| compound | symmetry | theory | reflectance at 450 nm [%] | reflectance at 550 nm [%] | reflectance at 633 nm [%] | reflectance at 650 nm [%] |
|---|---|---|---|---|---|---|
| Y₂NiIr₃P₄ | No. 115 | r2SCAN | 40 | 38 | 44 | 45 |
| Ni₅Ga₂Te₄ | No. 164 | r2SCAN+rVV10 | 51 | 49 | 51 | 53 |
| Sr₂NiZnGa₂ | No. 72 | r2SCAN | 49 | 54 | 59 | 59 |
| CrMnAs2 | P-3m1 | r2SCAN | 43 | 45 | 46 | 46 |
| Ca₂Au₃ZnAl₄ | No. 115 | r2SCAN | 59 | 63 | 68 | 69 |
| LaCoNiSi₂ | No. 119 | r2SCAN | 39 | 38 | 44 | 45 |
| filled skutterudite LaOs₄P₁₂ | No. 204 | r2SCAN | 45 | 43 | 43 | 42 |
| Mg6ZnBi | Amm2 | r2SCAN | 81 | 81 | 77 | 77 |
| MgPd₃B | No. 127 | r2SCAN | 51 | 56 | 60 | 61 |
| Sc4MgRu3 | P4/mmm | r2SCAN | 41 | 49 | 54 | 55 |
| Rh2Zn2Si | P4/mbm | r2SCAN | 43 | 47 | 52 | 52 |
| Pd5Se | C2/m | r2SCAN | 55 | 59 | 63 | 64 |